First-principles data

## Zr2Ir3Ni3 [Pmmm]
r2SCAN meta-GGA results
ΔHf: -0.62 eV atom⁻¹

## CaRhSi [P4/nmm]
r2SCAN meta-GGA results
ΔHf: -0.89 eV atom⁻¹